## α-cristobalite SiO2(101) surface with 4.9 single silanol groups per nm², band of the C-C stretch of CH bonded to two C and Hf (the higher in wavenumber of 2 such; 2 modes per cell) at the reacting site before the step O-Hf(C5H5)(OH)2* + H2O → O-Hf(OH)3* + CpH (earlier: HfCp(NMe2)3 binds at O-H and loses NMe2 as HNMe2, then H2O replaces the grafted group's NMe2 with OH, releasing HNMe2 (twice)), simulation cell of 1.6 nm²
r2SCAN+rVV10 results
remark: such values missed their lab check in r2SCAN+rVV10
harmonic wavenumber (intensity-weighted mean): 1387 cm-1
harmonic wavenumber with D in place of H: 1357 cm-1

## Si(001)-2×1 with all other surface sites capped by H, band of the wag of BH2 bonded to Ge and Si (mixed with the bend of SiH bonded to B and two Si; one mode per cell) at the reacting site after the step BH3(g) → BH2* + H* (at the two atoms of one dimer (bare Si and bare Ge)), simulation cell of 2.4 nm²
DFT (PBEsol) results
remark: other bonds also changed, which the equation doesn't show; the product may have lower forms
harmonic wavenumber: 727 cm-1

## monoclinic gallium oxide, oxygen-oxygen pair (O_i–O_i), charge 0, at a 3-fold site of O, C1 but nearly Cs symmetry, local vibrational mode: the highest of 2, mainly a stretch of O-O
PBEsol at r2SCAN's lattice results
remark: its lab check passed, but had no case like this
harmonic wavenumber (80-site cell, one k-point): 951 cm-1

## β-Si3N4(0001) covered with NH2 (6.0 nm⁻²) and NH (6.0 nm⁻²), band of the antisymmetric N-C stretch of CH3 bonded to N (2 modes per cell) at the reacting site before the step N-Hf(NH2)(NMe2)2* + NH3 → N-Hf(NH2)2(NMe2)* + HNMe2 (earlier: Hf(NMe2)4 binds at N-H and loses NMe2 as HNMe2, then NH3 replaces the grafted group's NMe2 with NH2, releasing HNMe2), simulation cell of 1.5 nm²
r2SCAN+rVV10 results
remark: such values missed their lab check in r2SCAN+rVV10
harmonic wavenumber (intensity-weighted mean): 1173 cm-1
harmonic wavenumber with D in place of H: 1171 cm-1

## hydroxylated m-ZrO2(001) (7.5 μ-OH per nm²), band of the bend of OH bonded to two Zr (the 2nd highest in wavenumber of 4 such; 3 modes per cell) at the reacting site after the step O-H* + HfCl4 → O-HfCl3* + HCl, simulation cell of 1.1 nm²
DFT (PBEsol) results
remark: such values missed their lab check in r2SCAN+rVV10; the product may have lower forms
harmonic wavenumber (intensity-weighted mean): 713 cm-1

## OH-terminated α-Al2O3(0001) with 15.3 bridging OH nm⁻², band of the bend of OH bonded to two Al and Ru (the lower in wavenumber of 2 such; one mode per cell) at the reacting site after the step Ru(dmbd)(CO)3 → Ru(dmbd)(CO)2* + CO (dmbd = 2,3-dimethylbutadiene), simulation cell of 1.4 nm²
rev-vdW-DF2 results
remark: such values missed their lab check in r2SCAN+rVV10; the product may have lower forms
harmonic wavenumber: 840 cm-1

## H–Ge(100)(2×1) with one Ge–H bond per dimer atom, band of the N-C stretch of CH3 bonded to N (mixed with the N-C stretch of CH2 bonded to C and N; C-C stretch of CH3 bonded to C; the higher in wavenumber of 2 such; 2 modes per cell) at the reacting site after the step Ge-H* + Hf(NEtMe)4 → Ge-Hf(NEtMe)3* + HNEtMe, simulation cell of 1.3 nm²
r2SCAN+rVV10 results
remark: the product may have lower forms
harmonic wavenumber (intensity-weighted mean): 1147 cm-1

## bare Mo(110), band of the C-C stretch of CH2 bonded to C and Ru (mixed with the C-C stretch of CH3 bonded to C; one mode per cell) at the reacting site after the step Ru(dmbd)(CO)3 → Ru(dmbd)(CO)2* + CO* (dmbd = 2,3-dimethylbutadiene), 1.1 nm² cell
r2SCAN+rVV10 results
remark: such values missed their lab check in r2SCAN+rVV10; the product may have lower forms
harmonic wavenumber: 1286 cm-1

## zinc-blende indium phosphide (space group F-43m), cadmium-phosphorus pair (Cd_In–P_In), charge +1, Cs symmetry, local vibrational mode: the highest of 9 found about its light atoms
DFT (r2SCAN) results
remark: further local modes may be missing
harmonic wavenumber: 395 cm-1
harmonic wavenumber (64-site cell, one k-point): 397 cm-1

## Ru(0001) with 0.25 ML of O in hcp hollows, (2×2), band of the rock of CH2 bonded to C and Zn (mixed with the rock of CH3 bonded to C; one mode per cell) at the reacting site after the step ZnEt2 → ZnEt* + Et*, simulation cell of 1.0 nm²
rev-vdW-DF2 results
remark: such values missed their lab check in r2SCAN+rVV10; the product may have lower forms
harmonic wavenumber: 610 cm-1

## wurtzite gallium nitride (space group P63mc), boron-gallium pair (B_Ga–Ga_i), charge 0, Cs symmetry, local vibrational mode: the 3rd highest of 4, in a phonon gap
DFT (r2SCAN) results
remark: its lab check passed, but had no case like this
harmonic wavenumber: 430 cm-1
harmonic wavenumber (¹⁰B in place of ¹¹B at the defect's B): 435 cm-1
harmonic wavenumber (¹⁵N in place of ¹⁴N at an N 1.32 Å from the defect's B): 424 cm-1

## hexagonal lanthanum oxide (space group P-3m1), oxygen-oxygen pair (O_i–O_i), charge -2, at a 6-fold site of O, C1 symmetry, local vibrational mode: the 4th highest of 6
DFT (r2SCAN) results
remark: its lab check passed, but had no case like this; may lie within the host's longitudinal optical band
harmonic wavenumber: 576 cm-1
harmonic wavenumber (¹⁸O in place of ¹⁶O at both of the defect's O): 573 cm-1